First-principles data

Q: What does r2SCAN on r2SCAN+rVV10 geometries give for a freestanding Hf0.5Zr0.5O2 membrane with (-111) faces and 5 cation layers, derived from the monoclinic P21/c polymorph (Hf and Zr in alternate planes, with 2 × (O replaced by NH) on each face per 44 Å² cell) (remark: not checked against measurements)?
A: The surface energy σ (mean of both faces, relative to the crystal and free NH3 and H2O at 0 K) is 1.94 J/m², the E_rel w.r.t. bulk monoclinic P21/c, NH3(g) and H2O(g) at 0 K is 531.5 meV per cation and the reaction energy relative to the bare film per O replaced by NH, with NH3 consumed and H2O released (negative if favorable) is 1.016 eV.

Q: What does one-shot HSE06 on r2SCAN+rVV10 orbitals and geometries give for a substrate-free film of 6 cation layers cut parallel to (10-10) from a wurtzite-type GaN crystal (P63mc) (in-plane lattice relaxed, with areas as cut, bare) (remark: not checked against measurements)?
A: The surface energy σ (mean of both faces) is 1.79 J/m² and the total energy with respect to the bulk wurtzite structure (space group P63mc) is 307.0 meV per cation.

Q: What does r2SCAN+rVV10 give for a free-standing ZrO2 slab (parent phase: polar orthorhombic Pca21, orientation: (011), cation layers: 4) (polar axis c, with 1 × (OH⁻ added on the positive face and H⁺ added on the negative face) per 38 Å² cell) (remark: not checked against measurements)?
A: The surface energy σ (mean of both faces, relative to the crystal and free H2O at 0 K) is 1.24 J/m², the formation energy relative to monoclinic P21/c bulk and gas-phase H2O at 0 K is 763.6 meV per cation and the ΔE_bulk of the parent phase relative to the m-phase (P21/c) is 34.8 meV per cation.

Task: estimate the r2SCAN+rVV10 on rescaled PBEsol geometries result for the (3 -1 1) surface of NiAl (Pm-3m) (unreconstructed, vicinal to Al-ended (100), second lowest-energy edge termination in PBEsol at midway chemical potentials, whose least coordinated atom is Al with 6 neighbours, stoichiometric) (remark: not checked against measurements).
Answer: surface energy σ (chemical potentials midway between the pure elements' limits) 2.43 J/m²

Q: What does LDA on r2SCAN+rVV10 geometries give for a freestanding (110)-oriented cubic Fm-3m HfO2 thin film with a thickness of 7 cation layers (bare, held to its symmetry) (remark: not checked against measurements; keeps its phase only while its symmetry is held)?
A: The surface energy σ (mean of both faces) is 1.78 J/m², the excess energy over the monoclinic bulk crystal (space group P21/c) is 736.6 meV per cation and the absolute electrostatic potential energy difference between the vacuum regions on either side of the slab is 0.00 eV.

Task: estimate the one-shot HSE06 on r2SCAN+rVV10 orbitals and geometries result for a free-standing (101)-oriented anatase TiO2 film (I41/amd, 4 cation layers thick) (2×1 cell, with 2 HF taken up on each face per 39 Å² cell) (remark: not checked against measurements).
Answer: surface energy σ (mean of both faces, relative to the crystal and free HF at 0 K) -0.43 J/m² and average adsorption energy E_ads per HF molecule, referenced to the clean slab (negative if favourable) -1.211 eV

Task: estimate the RPBE on rescaled PBEsol geometries result for a (112) slab of CoSi2 (cobalt disilicide) (fluorite structure, unreconstructed, terrace ending in a whole Si-Co-Si layer, vicinal to (111), lowest-energy edge termination in PBEsol at midway chemical potentials, whose least coordinated atom is Si with 5 neighbours, with 1 more Si atom per period than the crystal and its terraces would have) (remark: not checked against measurements).
Answer: surface energy σ (chemical potentials midway between the pure elements' limits) 1.64 J/m²

Experiment gives Cu (Fm-3m) a mean surface energy of 1.7 J/m² (solid-vapor).
Task: estimate the PBEsol result for a (701) slab of Cu (copper) (No. 225) (unreconstructed, vicinal to (100)) (remark: not checked against measurements).
Answer: surface energy σ 1.88 J/m²

Task: estimate the RPBE//rev-vdW-DF2 result for a (112) slab of CuAl2 (copper dialuminide) (No. 140) (outer planes as cut: Al/Al2Cu2/Al/Al at depths of 0.0/0.7/1.3/2.1 Å, axes: 6.0 × 6.0 × 4.9 Å) (remark: not checked against measurements).
Answer: surface energy σ 1.02 J/m²

Task: estimate the HSE06 on r2SCAN+rVV10 geometries result for a free-standing (100) film of 8 cation layers cut from θ (C2/m) Al2O3 (indexed on a 11.8 × 2.9 × 5.6 Å cell, bare) (remark: not checked against measurements).
Answer: surface energy σ (mean of both faces) 0.68 J/m², energy relative to the bulk α (corundum, R-3c) phase 130.6 meV per cation, energy of the crystal that it was cut from relative to the bulk α (corundum, R-3c) phase 44.9 meV per cation and absolute electrostatic potential energy difference between the vacuum regions on either side of the slab 0.00 eV

Q: What does PBEsol on r2SCAN+rVV10 geometries give for an unsupported 4-cation-layer slab model of the rutile (P42/mnm) GeO2 (110) surface (2×1 cell, with 1 H2O taken up on each face per 36 Å² cell) (remark: the same calculation in r2SCAN+rVV10 missed its lab check)?
A: The surface energy σ (mean of both faces, relative to the crystal and free H2O at 0 K) is 0.41 J/m² and the average adsorption energy E_ads per H2O molecule, referenced to the clean slab (negative if favourable) is -1.318 eV.

Task: estimate the optB88-vdW//rev-vdW-DF2 result for the (011) surface of HfSi (Pnma) (outer planes as cut: Hf2/Hf2/Si2/Si2 at depths of 0.0/0.8/1.6/2.2 Å, axes: 6.9 × 3.8 × 5.2 Å) (remark: not checked against measurements).
Answer: surface energy σ (at mid-range chemical potentials) 2.85 J/m²

Q: What does r2SCAN+rVV10 give for a free-standing (11-20) film of 3 cation layers cut from wurtzite (P63mc) ZnO (bare) (remark: not checked against measurements)?
A: The surface energy σ (mean of both faces) is 1.38 J/m², the total energy with respect to the bulk wurtzite structure (space group P63mc) is 833.7 meV per cation and the absolute electrostatic potential energy difference between the vacuum regions on either side of the slab is 0.00 eV.

Q: What does RPBE//rev-vdW-DF2 give for the (0001) surface of Pd2Si (P-62m) (outer planes as cut: Pd3Si/Pd3Si2/Pd3Si/Pd3Si2 at depths of 0.0/1.7/3.5/5.2 Å) (remark: not checked against measurements)?
A: The surface energy σ (at mid-range chemical potentials) is 1.29 J/m².

Q: What does one-shot HSE06 on r2SCAN+rVV10 orbitals and geometries give for a free-standing (110) film of 5 cation layers cut from rutile (P42/mnm) SnO2 (bare) (remark: not checked against measurements)?
A: The surface energy σ (mean of both faces) is 1.26 J/m² and the energy difference ΔE relative to the bulk tetragonal rutile (P42/mnm) phase is 337.7 meV per cation.